Computed values

I-transfer step from adsorbed Al(CH3)I2 to the Mo(110) surface, Al(CH3)I2* → Al(CH3)I* + I* / harmonic transition-state theory on RPBE//rev-vdW-DF2 (remark: a bond is so stretched that an adsorbate may be little more than its pieces; a pose with a barely broken bond is lower; the path may not begin at the reactant's pose) / 200 °C forward rate constant, log10(k/s⁻¹): -15.9 / 300 °C forward rate constant, log10(k/s⁻¹): -10.9 / 400 °C forward rate constant, log10(k/s⁻¹): -7.3
the reaction SiHCl* → SiCl* + H* on Si-terminated Mo3Si(110) / harmonic transition-state theory on RPBE//rev-vdW-DF2 / 200 °C forward rate constant, log10(k/s⁻¹): 10.3 / 300 °C forward rate constant, log10(k/s⁻¹): 10.8 / 400 °C forward rate constant, log10(k/s⁻¹): 11.2
reaction TiCpCl3* + H* → TiCpCl2* + HCl* on Al-terminated γ-TiAl(110) / harmonic transition-state theory on RPBE//rev-vdW-DF2 (remark: may include the slab's own magnetism; probably too high; only an estimate, as no saddle converged) / log10 of the forward rate constant in site⁻¹ s⁻¹ at 200 °C and unit coverages: 1.6 / log10 of the forward rate constant in site⁻¹ s⁻¹ at 300 °C and unit coverages: 3.8 / log10 of the forward rate constant in site⁻¹ s⁻¹ at 400 °C and unit coverages: 5.3 / log₁₀(k_−1/s⁻¹), reverse step, per site with θ = 1 for each reacting adsorbate, T = 300 °C: 12.5
the reaction SiBrCl2* → SiCl2* + Br* on Si-terminated tetragonal MoSi2(112) / harmonic transition-state theory on optB88-vdW//rev-vdW-DF2 (remark: the same calculation in rev-vdW-DF2 missed its lab check on barriers) / 200 °C forward rate constant, log10(k/s⁻¹): 9.5 / 300 °C forward rate constant, log10(k/s⁻¹): 10.0 / 400 °C forward rate constant, log10(k/s⁻¹): 10.4 / log₁₀(k_−1/s⁻¹), reverse step, per site with θ = 1 for each reacting adsorbate, T = 300 °C: 7.2
bond scission of adsorbed SiI3N(CH3)2 that gives N(CH3)2* and SiI3* on the Si-terminated (10-12) surface of NbSi2 / harmonic transition-state theory on RPBE//rev-vdW-DF2 (remark: only an estimate, as no saddle converged; further bonds break past the saddle; the reactant is unbound in this method, so this means little) / 200 °C forward rate constant, log10(k/s⁻¹): 11.0 / 300 °C forward rate constant, log10(k/s⁻¹): 11.3 / 400 °C forward rate constant, log10(k/s⁻¹): 11.6
reaction Ir(MeCp)(chd)* + H* → Ir(chd)* + MeCpH* on Ir(111), MeCpH: 1-methylcyclopentadiene, chd: 1,3-cyclohexadiene / harmonic transition-state theory on optB88-vdW//rev-vdW-DF2 (remark: the same calculation in rev-vdW-DF2 missed its lab check on barriers; only an estimate, as no saddle converged) / log10 of the forward rate constant in site⁻¹ s⁻¹ at 200 °C and unit coverages: 1.5 / log10 of the forward rate constant in site⁻¹ s⁻¹ at 300 °C and unit coverages: 3.4 / log10 of the forward rate constant in site⁻¹ s⁻¹ at 400 °C and unit coverages: 4.8 / log₁₀(k_−1/s⁻¹), reverse step, per site with θ = 1 for each reacting adsorbate, T = 300 °C: -17.1
the reaction CH3CC* + O* → CH2CC* + OH* on Co(0001) / harmonic transition-state theory on RPBE//rev-vdW-DF2 / log10 of the forward rate constant in site⁻¹ s⁻¹ at 200 °C and unit coverages: -1.0 / log10 of the forward rate constant in site⁻¹ s⁻¹ at 300 °C and unit coverages: 1.4 / log10 of the forward rate constant in site⁻¹ s⁻¹ at 400 °C and unit coverages: 3.2 / log₁₀(k_−1/s⁻¹), reverse step, per site with θ = 1 for each reacting adsorbate, T = 300 °C: 7.2
scission of surface-bound SiHOH into surface-bound OH and SiH on Ru(0001) / harmonic transition-state theory on r²SCAN+rVV10//rev-vdW-DF2 (remark: the same calculation in rev-vdW-DF2 missed its lab check on barriers; a bond is so stretched that an adsorbate may be little more than its pieces; the barrier may be far too high, as the path may not begin at the reactant's lowest pose) / 200 °C forward rate constant, log10(k/s⁻¹): -3.9 / 300 °C forward rate constant, log10(k/s⁻¹): -1.1 / 400 °C forward rate constant, log10(k/s⁻¹): 0.8
the reaction C2H5* + O* → C2H4* + OH* on Rh(111) / harmonic transition-state theory on optB88-vdW//rev-vdW-DF2 (remark: the same calculation in rev-vdW-DF2 missed its lab check on barriers) / log10 of the forward rate constant in site⁻¹ s⁻¹ at 200 °C and unit coverages: 1.2 / log10 of the forward rate constant in site⁻¹ s⁻¹ at 300 °C and unit coverages: 3.2 / log10 of the forward rate constant in site⁻¹ s⁻¹ at 400 °C and unit coverages: 4.6 / log₁₀(k_−1/s⁻¹), reverse step, per site with θ = 1 for each reacting adsorbate, T = 300 °C: 2.9
the reaction AlH2* → AlH* + H* on W(110) / harmonic transition-state theory on r²SCAN+rVV10//rev-vdW-DF2 (remark: the same calculation in rev-vdW-DF2 missed its lab check on barriers) / 200 °C forward rate constant, log10(k/s⁻¹): 12.7 / 300 °C forward rate constant, log10(k/s⁻¹): 12.8 / 400 °C forward rate constant, log10(k/s⁻¹): 12.9 / log₁₀(k_−1/s⁻¹), reverse step, per site with θ = 1 for each reacting adsorbate, T = 300 °C: 10.8
SiHOCH(CH3)2* decomposition to SiOCH(CH3)2* + H* on the Si termination of C49-TiSi2(021) in the a < c < b cell setting / harmonic transition-state theory on r²SCAN+rVV10//rev-vdW-DF2 (remark: the same calculation in rev-vdW-DF2 missed its lab check on barriers; the surface itself rearranges) / 200 °C forward rate constant, log10(k/s⁻¹): 12.6 / 300 °C forward rate constant, log10(k/s⁻¹): 12.8 / 400 °C forward rate constant, log10(k/s⁻¹): 13.0
dissociation of adsorbed SiCl2F into SiClF* and Cl* on Si-terminated t-WSi2(112) (tetragonal) / harmonic transition-state theory on r²SCAN+rVV10//rev-vdW-DF2 (remark: the same calculation in rev-vdW-DF2 missed its lab check on barriers; the saddle has no imaginary mode on a rigid slab; the surface itself rearranges) / 200 °C forward rate constant, log10(k/s⁻¹): 11.0 / 300 °C forward rate constant, log10(k/s⁻¹): 11.2 / 400 °C forward rate constant, log10(k/s⁻¹): 11.4 / log₁₀(k_−1/s⁻¹), reverse step, per site with θ = 1 for each reacting adsorbate, T = 300 °C: 7.9